First-principles data

Crystal & Symmetry & Functional & Result \\
\hline
Ba$_{2}$Pd$_{2}$Al intermetallic & Fdd2 & r²SCAN & states at the Fermi level per eV per atom of its element (Ba 5d) 0.54; states at the Fermi level per eV per atom of its element (Pd 4d) 0.26; states at the Fermi level per eV per atom of its element (Al 3p) 1.16 \\
YAg$_{2}$ intermetallic & Imma & r²SCAN & field gradient Vzz (Y) -0.38 ×10²¹ V/m²; field gradient's asymmetry (Y) 0.47; field gradient Vzz (Ag) 8.85 ×10²¹ V/m²; field gradient's asymmetry (Ag) 0.29 \\
SnBS3 & P21/c & r2SCAN+rVV10 & formation energy -0.40 eV/atom \\
Ce2TcNi3Si4 & P-4m2 & r²SCAN & states at the Fermi level per eV per atom of its element (Ce 5d) 0.38; states at the Fermi level per eV per atom of its element (Ce 4f) 1.12; states at the Fermi level per eV per atom of its element (Tc 4d) 0.50; states at the Fermi level per eV per atom of its element (Ni 3d) 0.20; states at the Fermi level per eV per atom of its element (Si 3p) 0.15 \\